Computed values

Calculations on a (10-10) slab of CeLi3Sb2 (P-3m1) (t_film = 7.9 Å) with r²SCAN yield a net magnetic moment μ of 0.17 Bohr magnetons per atom. With r²SCAN+D3(BJ)-ATM, we obtain for the (010) surface of BaVSn2F8 (P-1) (16.5 Å film) a net magnetic moment μ of 0.25 Bohr magnetons per atom. Calculations on a (100) slab of CCrGeMn2 (I4/mcm) (t_film = 5.2 Å) with HSE03 yield a net magnetic moment μ of 1.88 Bohr magnetons per atom. With optB88-vdW, we obtain for a (100) slab of Co2PtRh (I-4m2) (t_film = 3.7 Å) a net magnetic moment μ of 1.32 Bohr magnetons per atom. With GGA-PBEsol, we obtain for Ir4Ni (C2/m) a net magnetic moment μ of 0.01 Bohr magnetons per atom. Calculations on a (001) slab of CoGaGe (P4/nmm) (t_film = 10.9 Å) with r²SCAN yield a net magnetic moment μ of 0.22 Bohr magnetons per atom. Calculations on triiron silicide (Fe3Si) (Fm-3m) with MS2 (remark: doubtful: the cells may be in different spin or electronic states, so their differences needn't come from the stated change) yield a net magnetic moment μ of 1.00 Bohr magnetons per atom. As measured, it has a saturation moment per atom of 1.27 μB (D0_3, 6.5 K, bulk, prepared at 800 C). With HSE, we obtain for a (110) slab of AlCo2Zr (Fm-3m) (t_film = 4.2 Å) a net magnetic moment μ of 0.41 Bohr magnetons per atom.